DFT results

crystal & space group & system & functional & remark & result \\
\hline
baddeleyite-type hafnium oxide & - & fluorine-vacancy pair ($\mathrm{F_{O}}$–$\mathrm{Vac_{O}}$), 3-fold Hf-coordinated O site (mean distance 2.08 Å) and 3-fold Hf-coordinated O site (mean distance 2.08 Å), total magnetic moment 1 μB for q = +2 and 0 μB for q = +1, metastable configuration for q = +1 & HSE06 hybrid DFT & the pair isn't bound at some charges; such energies were too low in their lab check & vertical emission energy if radiative (electron capture at charge +2) 0.76 eV; vertical photoionization energy (electron release from charge +1) 2.89 eV \\
β-gallium oxide & C2/m, No. 12 & gallium vacancy defect, Ga site, CN = 4 (O), d$_{avg}$ = 1.84 Å, M = 1 μB (q = 0), 2 μB (q = -1), metastable at q = 0 & r2SCAN meta-GGA & one charge is never the lowest (negative U); may be a broken-symmetry spin state; such energies were too low in their lab check & vertical emission energy if radiative (electron capture at charge 0) 1.59 eV \\
alpha-quartz silica & P3$_{2}$21, No. 154 & oxygen interstitial, total magnetization (μB): 1 for q = +1, 0 for q = 0, metastable minimum for q = +1 & HISS & such values missed their lab check & vertical emission energy if radiative (electron capture at charge +1) 5.25 eV; vertical photoionization energy (hole release from charge +1) 3.73 eV \\
zincblende indium phosphide & F-43m, No. 216 & indium vacancy defect, spin magnetic moments of 2 and 1 μB in charge states -1 and -2, respectively & HISS & the same atoms are lower as another defect; the spin is unsure; such values missed their lab check & vertical emission energy if radiative (electron capture at charge -1) 0.28 eV; vertical photoionization energy (electron release from charge -2) 1.15 eV; vertical emission energy if radiative (hole capture at charge -2) 0.57 eV; vertical photoionization energy (hole release from charge -1) 1.45 eV \\
diamond cubic Si & Fd-3m & Al on Si's site next to Au on Si's site, net spin 1 μB at charge -1 and 0 μB at charge -2 & HISS & such values missed their lab check & vertical emission energy if radiative (electron capture at charge -1) 0.08 eV; vertical photoionization energy (electron release from charge -2) 0.39 eV; vertical emission energy if radiative (hole capture at charge -2) 1.03 eV; vertical photoionization energy (hole release from charge -1) 1.34 eV \\
4H-SiC & P63mc & vacancy of C, on the quasi-cubic site of C, net spin 1 μB at charge +1 and 0 μB at charge 0, in a metastable form at charge 0 & r2SCAN meta-GGA & a lower electronic state was found; such energies were too low in their lab check & vertical emission energy if radiative (electron capture at charge +1) 0.53 eV; vertical photoionization energy (electron release from charge 0) 1.83 eV; vertical emission energy if radiative (hole capture at charge 0) 0.78 eV; vertical photoionization energy (hole release from charge +1) 2.08 eV \\
wurtzite gallium nitride & - & rhodium at an interstitial site, spin magnetic moments of 0 and 1 μB in charge states +3 and +2, respectively & DD-r²SCAN & such values missed their lab check & vertical emission energy if radiative (electron capture at charge +3) 1.75 eV; vertical photoionization energy (electron release from charge +2) 3.41 eV; vertical emission energy if radiative (hole capture at charge +2) 0.28 eV; vertical photoionization energy (hole release from charge +3) 1.94 eV \\
beta-silicon nitride & P6$_{3}$/m, No. 176 & sulfur replacing nitrogen, nitrogen site having 3 silicon neighbours, mean distance 1.73 Å, excess of spin-up over spin-down worth 1 μB at charge 0 and 0 μB at charge -1 & DD-r²SCAN & one charge is never the lowest (negative U); such values missed their lab check & vertical emission energy if radiative (electron capture at charge 0) 1.12 eV; vertical photoionization energy (electron release from charge -1) 3.87 eV; vertical emission energy if radiative (hole capture at charge -1) 3.08 eV; vertical photoionization energy (hole release from charge 0) 5.83 eV \\
monoclinic zirconia & P2$_{1}$/c, No. 14 & rhenium replacing zirconium, spin magnetic moments of 0 and 1 μB in charge states +3 and +2, respectively & HSE06 hybrid DFT & the host also self-traps holes; such energies were too low in their lab check & vertical emission energy if radiative (hole capture at charge +2) 0.58 eV; vertical photoionization energy (hole release from charge +3) 2.39 eV \\
alpha-Al2O3 & R-3c & Fe on Al's site, net spin 2 μB at charge +1 and 3 μB at charge 0, in a metastable form at charge 0 & HISS & a lower electronic state was found; such values missed their lab check & vertical emission energy if radiative (electron capture at charge +1) 5.69 eV; vertical photoionization energy (electron release from charge 0) 8.55 eV; vertical emission energy if radiative (hole capture at charge 0) 0.89 eV; vertical photoionization energy (hole release from charge +1) 3.75 eV \\